Calculated properties

[r²SCAN+D3(BJ)] Sn₂ZrS₄Se₂ in Cm, #8: smallest first-neighbour distance of selenium = 2.650 Å, longest Se–neighbour distance in the first coordination sphere = 2.805 Å
[PBEsol] Ag₂Te₂Se in C2/m, #12: smallest first-neighbour distance of selenium = 2.775 Å, longest Se–neighbour distance in the first coordination sphere = 2.783 Å
[r2SCAN] AuLaSe₂ in C2/m, #12: smallest first-neighbour distance of selenium = 2.418 Å, longest Se–neighbour distance in the first coordination sphere = 2.418 Å
[HSE06] Pb5SeTe4 in C2/m: smallest first-neighbour distance of selenium = 3.130 Å, longest Se–neighbour distance in the first coordination sphere = 3.131 Å
[r2SCAN] Ca4Si2Se7S in Pm: smallest first-neighbour distance of selenium = 2.265 Å, longest Se–neighbour distance in the first coordination sphere = 2.286 Å
[r2SCAN] ordered In₂S₀.₅Se₀.₅ in C2/m, #12: smallest first-neighbour distance of selenium = 2.924 Å, longest Se–neighbour distance in the first coordination sphere = 2.946 Å
[r2SCAN] Ca₆S₅Se in C2/m, #12: smallest first-neighbour distance of selenium = 2.912 Å, longest Se–neighbour distance in the first coordination sphere = 2.916 Å
[HSE06] HgCu₂SiSeS₂Te in Cm, #8: smallest first-neighbour distance of selenium = 2.297 Å, longest Se–neighbour distance in the first coordination sphere = 2.610 Å
[HSE06] ordered Cd₀.₇₅Zn₀.₂₅Se₀.₇₅Te₀.₂₅ in Cm, #8: smallest first-neighbour distance of selenium = 2.493 Å, longest Se–neighbour distance in the first coordination sphere = 2.702 Å
[rVV10] AsSeCl in C2/m: smallest first-neighbour distance of selenium = 2.590 Å, longest Se–neighbour distance in the first coordination sphere = 2.618 Å